Computed values

Q: What does PBEsol give for the (1 1 0) face of BeCo in No. 221 (7.3 Å thick)?
A: The magnetization M is 0.36 Bohr magnetons per atom.

Task: estimate the PBE result for the (0001) face of D019 Fe3Ge (6.2 Å thick).
Answer: magnetization M 1.67 Bohr magnetons per atom

Q: What does LDA give for a (010) thin film of NbMn (≈11-Å-thick layer, film plane {110} in the underlying cubic frame, outermost Mn exchanged for Fe)?
A: The magnetization M is 0.39 Bohr magnetons per atom.

Task: estimate the PBE result for VTaO4 in I41md.
Answer: magnetization M 0.33 Bohr magnetons per atom